Computed values

r2SCAN+rVV10 shifted to the HSE06 gap predicts that MnPS3 in P-31m has a lowest photon energy with direct absorption coefficient α_dir ≥ 1 μm⁻¹ of 3.07 eV, a calculated absorption onset energy minus bandgap of 0.13 eV, a lowest photon energy with direct absorption coefficient α_dir ≥ 10 μm⁻¹ of 3.64 eV, a coefficient of direct absorption for 589 nm light of 0.00 per μm and an ideal solar cell efficiency for a 0.5 μm thick absorber with direct absorption only of 4.1 %. DFT-r2SCAN gives Sr4GeP in P4/mmm an ε_2^inter(3 eV) of 9.1 and an ε_2^inter(5 eV) of 6.0.